Computed values

When orthorhombic La2Pd4Al5 (Fmmm) is calculated with DFT-r2SCAN, the electric field gradient (EFG) Vzz at lanthanum nuclei is 12.9 ×10²¹ V/m², the EFG asymmetry (La) is 0.16, the absolute value of the nuclear quadrupole coupling constant of lanthanum is 64.2 MHz, the maximum lanthanum nuclear quadrupole resonance (NQR) frequency is 13.7 MHz, the electric field gradient (EFG) Vzz at palladium nuclei is -2.39 ×10²¹ V/m² and the EFG asymmetry (Pd) is 0.73.

When Zr6CuSn2 (P-62m) is calculated with DFT-r2SCAN, the ħω_p is 3.10 eV, the rms Fermi velocity ⟨v_F²⟩^(1/2) is 3.09 ×10⁵ m/s, the figure of merit ρ0λ is 16.5 ×10⁻¹⁶ Ω m², the smallest principal plasma frequency is 1.84 eV, the largest principal value of ωp is 4.70 eV and the resistivity scaling figure of merit ρλ for the best axis is 7.38 ×10⁻¹⁶ Ω m².